First-principles data

Mg4Ga5Sn (space group P4/mmm) by r²SCAN => electrons per atom (filled shells, Sn 5p) 2.2, band centre from the Fermi level (filled shells, Sn 5p) -4.14 eV
CsNiH3 (space group P63/mmc) by r²SCAN => electrons per atom (filled shells, Cs 5p) 6.0, band centre from the valence band top (filled shells, Cs 5p) -9.48 eV, electrons per atom (filled shells, Ni 3d) 8.8, band centre from the valence band top (filled shells, Ni 3d) -1.98 eV, electrons per atom (filled shells, H 1s) 1.4, band centre from the valence band top (filled shells, H 1s) -4.47 eV
Y3Mg3RhPdCu (space group P-6) by r²SCAN => electrons per atom (filled shells, Y 4d) 2.2, band centre from the Fermi level (filled shells, Y 4d) -2.00 eV, electrons per atom (filled shells, Rh 4d) 8.6, band centre from the Fermi level (filled shells, Rh 4d) -2.42 eV, electrons per atom (filled shells, Pd 4d) 9.4, band centre from the Fermi level (filled shells, Pd 4d) -3.36 eV
Mg4InGa2 (space group R-3m) by r²SCAN => electrons per atom (filled shells, In 5s) 1.6, band centre from the Fermi level (filled shells, In 5s) -5.21 eV, electrons per atom (filled shells, In 5p) 2.5, band centre from the Fermi level (filled shells, In 5p) -3.61 eV, electrons per atom (filled shells, Ga 4s) 1.6, band centre from the Fermi level (filled shells, Ga 4s) -6.22 eV
HfVAs (space group Pnma) by r²SCAN => electrons per atom (filled shells, Hf 5d) 3.3, band centre from the Fermi level (filled shells, Hf 5d) -2.93 eV, electrons per atom (filled shells, V 3d) 4.0, band centre from the Fermi level (filled shells, V 3d) -1.93 eV, electrons per atom (filled shells, As 4s) 1.4, band centre from the Fermi level (filled shells, As 4s) -12.77 eV
Sc2Pd4Sn3 (space group P-3m1) by r²SCAN => electrons per atom (filled shells, Sn 5p) 2.9, band centre from the Fermi level (filled shells, Sn 5p) -3.58 eV
K2AuAsS4 (space group P21/m) by r2SCAN+rVV10 => electrons per atom (filled shells, K 3p) 6.0, band centre from the valence band top (filled shells, K 3p) -13.15 eV, electrons per atom (filled shells, Au 5d) 9.6, band centre from the valence band top (filled shells, Au 5d) -3.17 eV, electrons per atom (filled shells, As 4s) 1.4, band centre from the valence band top (filled shells, As 4s) -13.14 eV
ordered Hf0.5Ti1.5N (space group P-3m1) by r²SCAN => electrons per atom (filled shells, Hf 5d) 2.8, band centre from the Fermi level (filled shells, Hf 5d) -2.25 eV, electrons per atom (filled shells, Ti 3d) 2.7, band centre from the Fermi level (filled shells, Ti 3d) -1.90 eV, electrons per atom (filled shells, N 2p) 4.1, band centre from the Fermi level (filled shells, N 2p) -5.24 eV
BiSnSe3 (space group P21/m) by r2SCAN+rVV10 => electrons per atom (filled shells, Bi 6s) 2.0, band centre from the Fermi level (filled shells, Bi 6s) -11.00 eV, electrons per atom (filled shells, Bi 6p) 2.3, electrons per atom (filled shells, Sn 5s) 1.6, band centre from the Fermi level (filled shells, Sn 5s) -6.68 eV, electrons per atom (filled shells, Sn 5p) 1.9
C24H28EuLiN8S4 (space group C2) by r2SCAN+rVV10 => electrons per atom (filled shells, Eu 5d) 1.3, band centre from the valence band top (filled shells, Eu 5d) -2.39 eV, electrons per atom (filled shells, Eu 4f) 6.4, band centre from the valence band top (filled shells, Eu 4f) -0.91 eV, electrons per atom (filled shells, C 2p) 2.7, band centre from the valence band top (filled shells, C 2p) -5.41 eV
HfZrTiNiPd3As4 (space group Pm) by r²SCAN => electrons per atom (filled shells, Hf 5d) 3.1, band centre from the Fermi level (filled shells, Hf 5d) -3.25 eV, electrons per atom (filled shells, Zr 4d) 3.0, band centre from the Fermi level (filled shells, Zr 4d) -3.01 eV, electrons per atom (filled shells, Ti 3d) 2.9, band centre from the Fermi level (filled shells, Ti 3d) -2.24 eV
LaFeCoB2 (space group I-4m2) by r²SCAN => electrons per atom (filled shells, La 5d) 2.0, band centre from the Fermi level (filled shells, La 5d) -2.81 eV, electrons per atom (filled shells, La 4f) 0.2, band centre from the Fermi level (filled shells, La 4f) -2.04 eV, electrons per atom (filled shells, Fe 3d) 6.9, band centre from the Fermi level (filled shells, Fe 3d) -1.86 eV
Ba8PdAu4 (space group R-3m) by r²SCAN => electrons per atom (filled shells, Ba 5p) 6.0, band centre from the Fermi level (filled shells, Ba 5p) -14.47 eV, electrons per atom (filled shells, Pd 4d) 9.7, band centre from the Fermi level (filled shells, Pd 4d) -2.69 eV, electrons per atom (filled shells, Au 5d) 9.8, band centre from the Fermi level (filled shells, Au 5d) -4.88 eV
RhIrP6 (space group C2/m) by r²SCAN => electrons per atom (filled shells, Rh 4d) 8.0, band centre from the Fermi level (filled shells, Rh 4d) -4.55 eV, electrons per atom (filled shells, Ir 5d) 7.7, band centre from the Fermi level (filled shells, Ir 5d) -4.72 eV, electrons per atom (filled shells, P 3p) 3.4, band centre from the Fermi level (filled shells, P 3p) -5.43 eV
ordered LaGa0.5Al3.5 (space group P-4m2) by r²SCAN => electrons per atom (filled shells, La 5d) 2.2, band centre from the Fermi level (filled shells, La 5d) -2.57 eV, electrons per atom (filled shells, La 4f) 0.2, band centre from the Fermi level (filled shells, La 4f) -1.39 eV, electrons per atom (filled shells, Ga 4s) 1.1, band centre from the Fermi level (filled shells, Ga 4s) -6.88 eV
Ba3Ca2Si2N6 (space group C2/c) by r²SCAN => electrons per atom (filled shells, Ba 5p) 5.9, band centre from the valence band top (filled shells, Ba 5p) -12.28 eV, electrons per atom (filled shells, Si 3p) 1.2, band centre from the valence band top (filled shells, Si 3p) -3.60 eV, electrons per atom (filled shells, N 2p) 4.7, band centre from the valence band top (filled shells, N 2p) -1.89 eV
Mg2HgTe3 (space group Cc) by r2SCAN+rVV10 => electrons per atom (filled shells, Hg 5d) 10, band centre from the valence band top (filled shells, Hg 5d) -6.34 eV, electrons per atom (filled shells, Te 5s) 1.9, band centre from the valence band top (filled shells, Te 5s) -10.45 eV, electrons per atom (filled shells, Te 5p) 5.2, band centre from the valence band top (filled shells, Te 5p) -1.70 eV
Hf6Ga2B (space group P-62m) by r²SCAN => electrons per atom (filled shells, Hf 5d) 3.0, band centre from the Fermi level (filled shells, Hf 5d) -1.56 eV, electrons per atom (filled shells, Ga 4s) 1.1, band centre from the Fermi level (filled shells, Ga 4s) -6.55 eV, electrons per atom (filled shells, Ga 4p) 2.5, band centre from the Fermi level (filled shells, Ga 4p) -2.22 eV
Sc6GeAs5 (space group C2/m) by r²SCAN => electrons per atom (filled shells, Sc 3d) 1.8, electrons per atom (filled shells, Ge 4s) 1.5, band centre from the Fermi level (filled shells, Ge 4s) -7.80 eV, electrons per atom (filled shells, Ge 4p) 3.3, band centre from the Fermi level (filled shells, Ge 4p) -1.26 eV, electrons per atom (filled shells, As 4s) 1.6
CaIrZnSn (space group Cmc21) by r²SCAN => electrons per atom (filled shells, Ir 5d) 8.5, band centre from the Fermi level (filled shells, Ir 5d) -2.36 eV, electrons per atom (filled shells, Zn 3d) 10, band centre from the Fermi level (filled shells, Zn 3d) -7.19 eV, electrons per atom (filled shells, Sn 5s) 1.6, band centre from the Fermi level (filled shells, Sn 5s) -7.80 eV
beta-Ba3Ge4 by r²SCAN => electrons per atom (filled shells, Ba 5p) 6.0, band centre from the valence band top (filled shells, Ba 5p) -13.86 eV, electrons per atom (filled shells, Ge 4s) 1.6, band centre from the valence band top (filled shells, Ge 4s) -7.77 eV, electrons per atom (filled shells, Ge 4p) 3.3, band centre from the valence band top (filled shells, Ge 4p) -2.12 eV
NbMnCoIr (space group Pmmm) by r²SCAN => electrons per atom (filled shells, Nb 4d) 4.3, band centre from the Fermi level (filled shells, Nb 4d) -3.46 eV, electrons per atom (filled shells, Mn 3d) 5.5, band centre from the Fermi level (filled shells, Mn 3d) -3.11 eV, electrons per atom (filled shells, Co 3d) 7.7, band centre from the Fermi level (filled shells, Co 3d) -2.66 eV
Ba2UCd2As4 (space group C2/m) by r2SCAN+rVV10 => electrons per atom (filled shells, Ba 5p) 6.0, band centre from the Fermi level (filled shells, Ba 5p) -13.98 eV, electrons per atom (filled shells, U 6d) 2.6, electrons per atom (filled shells, U 5f) 3.0, band centre from the Fermi level (filled shells, U 5f) -0.87 eV, electrons per atom (filled shells, Cd 4d) 10
Ba5PdI4 (space group C2/m) by r2SCAN+rVV10 => electrons per atom (filled shells, Ba 5p) 6.0, band centre from the Fermi level (filled shells, Ba 5p) -14.91 eV, electrons per atom (filled shells, Pd 4d) 9.7, band centre from the Fermi level (filled shells, Pd 4d) -2.91 eV, electrons per atom (filled shells, I 5p) 5.7, band centre from the Fermi level (filled shells, I 5p) -5.42 eV
AgCrGeS3 (space group Cmcm) by r²SCAN => electrons per atom (filled shells, Ag 4d) 9.8, band centre from the valence band top (filled shells, Ag 4d) -3.99 eV, electrons per atom (filled shells, Cr 3d) 4.7, band centre from the valence band top (filled shells, Cr 3d) -2.37 eV, electrons per atom (filled shells, Ge 4s) 1.7, band centre from the valence band top (filled shells, Ge 4s) -7.44 eV
La3HfN4 (space group Cmmm) by r²SCAN => electrons per atom (filled shells, N 2p) 4.0, band centre from the Fermi level (filled shells, N 2p) -2.81 eV
Ba2AgZn4Ge3 (space group P-4m2) by r²SCAN => electrons per atom (filled shells, Ba 5p) 6.0, band centre from the Fermi level (filled shells, Ba 5p) -13.68 eV, electrons per atom (filled shells, Ag 4d) 9.9, band centre from the Fermi level (filled shells, Ag 4d) -5.28 eV, electrons per atom (filled shells, Zn 3d) 10, band centre from the Fermi level (filled shells, Zn 3d) -7.61 eV
CeNi9Si2 (space group I41/amd) by r²SCAN => electrons per atom (filled shells, Si 3p) 3.1, band centre from the Fermi level (filled shells, Si 3p) -4.87 eV
KCuScSe3 (space group P21/m) by r2SCAN+rVV10 => electrons per atom (filled shells, K 3p) 6.0, band centre from the Fermi level (filled shells, K 3p) -13.40 eV, electrons per atom (filled shells, Cu 3d) 9.6, band centre from the Fermi level (filled shells, Cu 3d) -2.44 eV, electrons per atom (filled shells, Sc 3d) 1.7, electrons per atom (filled shells, Se 4p) 4.8
C16H14N4O4 (space group P-1) by r2SCAN+rVV10 => electrons per atom (filled shells, C 2p) 2.6, band centre from the valence band top (filled shells, C 2p) -5.78 eV, electrons per atom (filled shells, H 1s) 0.6, band centre from the valence band top (filled shells, H 1s) -6.24 eV, electrons per atom (filled shells, O 2p) 4.3, band centre from the valence band top (filled shells, O 2p) -4.77 eV
Sc2AlB6 (space group P6/mmm) by r²SCAN => electrons per atom (filled shells, Sc 3d) 1.9, band centre from the Fermi level (filled shells, Sc 3d) -3.15 eV, electrons per atom (filled shells, Al 3p) 1.4, band centre from the Fermi level (filled shells, Al 3p) -6.69 eV, electrons per atom (filled shells, B 2p) 2.6, band centre from the Fermi level (filled shells, B 2p) -4.42 eV
Ca2Mg3Pd4 (space group Cmce) by r²SCAN => electrons per atom (filled shells, Pd 4d) 9.7, band centre from the Fermi level (filled shells, Pd 4d) -2.97 eV